hexagonal Na$_{3}$GdMn$_{3}$O$_{3}$(AsO$_{4}$)$_{3}$ in P6$_{3}$/m; r2SCAN+U; energy above hull: 0.0 meV/atom; density: 4.44 g/cm³
Ba3Sn2Bi2 in C2/m; r2SCAN+rVV10; states at Fermi level with spin-orbit coupling: 0.30 per eV per atom
Sr3OS2 in P-3m1; r2SCAN meta-GGA; bulk over shear modulus: 1.75; longitudinal sound speed: 5.17 km/s; transverse sound speed: 2.94 km/s; mean sound speed: 3.27 km/s; Debye temperature: 339 K; minimum lattice thermal conductivity: 0.74 W/(m K)
Rh2TiIn in P4/mmm; r2SCAN meta-GGA; states at the Fermi level per eV per atom of its element (Rh 4d): 0.62; states at the Fermi level per eV per atom of its element (Ti 3d): 0.59; states at the Fermi level per eV per atom of its element (In 5s): 0.033; states at the Fermi level per eV per atom of its element (In 5p): 0.28
ZrPdCu2 in Pmmn; r2SCAN meta-GGA; colour CIELAB (L*): 77; colour CIELAB (a*): 0.00; colour CIELAB (b*): 0.00; colour CIELAB (C*): 1
Mn3SnO8 in P63mc; r2SCAN+U shifted to the HSE06 gap; refractive index at 589 nm (across c): 2.53; refractive index at 589 nm (along c): 2.33
hexagonal SrAgAu in P-6m2; r2SCAN meta-GGA; mean Bader basin volume (Sr): 19.6 Å³; mean Bader basin volume (Ag): 26.6 Å³; mean Bader basin volume (Au): 31.4 Å³
Y4Bi2PTe in P2/m; r2SCAN+rVV10; elastic constant (C11): 123 GPa; elastic constant (C12): 34.7 GPa; elastic constant (C13): 49.6 GPa; elastic constant (C22): 124 GPa; elastic constant (C23): 49.8 GPa; elastic constant (C33): 110 GPa
PdAu2Sn4 in C2/m; r2SCAN meta-GGA; resistivity times mean free path along worst axis: 22.0 ×10⁻¹⁶ Ω m²
Fe3Co4Ge2 in P-3m1; r2SCAN meta-GGA; field gradient Vzz (Ge): 0.30 ×10²¹ V/m²; field gradient's asymmetry (Ge): 0.00; quadrupole coupling size (Ge): 1.44 MHz; highest NQR line (Ge): 0.241 MHz
rhombohedral SrNiCuGa in R3m; r2SCAN meta-GGA; unscreened plasma energy of free electrons: 5.57 eV; least unscreened plasma energy over polarisations: 2.70 eV; lowest plasmon: 5.66 eV; plasmonic quality −ε1/ε2 at 633 nm: 0.41; sunlight absorbed by an opaque piece: 38 %; daylight through a 10 nm film: 43 %
YAg2SnS4 in P2/m; r2SCAN meta-GGA; nearest neighbours (Sn–S): 2.72 Å; nearest neighbours (Y–S): 2.74 Å; nearest neighbours (Ag–S): 2.76 Å
monoclinic KLiSi$_{2}$O$_{5}$ in P2$_{1}$; r2SCAN meta-GGA; shear modulus: 35.7 GPa; Young's modulus: 84.9 GPa; Poisson ratio: 0.19; density: 2.57 g/cm³; hydrostatic bulk modulus: 44.1 GPa; universal anisotropy index: 0.61
orthorhombic Ca$_{3}$WN$_{3}$ in Cmcm; r2SCAN meta-GGA; bulk modulus: 87 GPa
tetragonal FePt$_{5}$ in P4/mmm; r2SCAN meta-GGA; bulk modulus: 247 GPa
VIBr in P21/m; r2SCAN+U+rVV10; mean electron effective mass: 3.00 m_e
Sr2Pd3Ga9 in C2/c; r2SCAN meta-GGA; computed band gap: 0.00 eV
monoclinic Ba$_{3}$Al$_{2}$Ge$_{2}$ in C2/m; r2SCAN meta-GGA; electrons per atom (filled shells, Ge 4p): 3.6; band centre from the Fermi level (filled shells, Ge 4p): -1.75 eV
monoclinic C$_{15}$H$_{6}$F$_{4}$INO in P2$_{1}$; r2SCAN+rVV10; electron density of states mass: 9.6 m_e; effective density of conduction states at 300 K: 7.4e+20 per cm³; distance to the next conduction band: 0.00 eV; hole mass: 11 m_e; hole density of states mass: 11 m_e; effective density of valence states at 300 K: 8.6e+20 per cm³
hexagonal V$_{5}$Ga$_{4}$ in P6$_{3}$/mcm; r2SCAN meta-GGA; mean Bader basin volume (V): 11.9 Å³; mean Bader basin volume (Ga): 17.3 Å³
tetragonal Ti$_{2}$Mn$_{5}$AlB$_{2}$ in P4/mbm; r2SCAN meta-GGA; site moments (Ti): -0.69 μB; site moments (Al): -0.05 μB; site moments (B): -0.16 μB
orthorhombic ScMgIn$_{2}$ in Cmcm; r2SCAN meta-GGA; formation energy: -0.38 eV/atom
SrGeN in P4/nmm; r2SCAN meta-GGA; permittivity at 633 nm (ε1): 0.29; permittivity at 633 nm (ε2): 1.7
tetragonal Sc$_{2}$TaFe in P4mm; r2SCAN meta-GGA; states at the Fermi level: 1.03 per eV per atom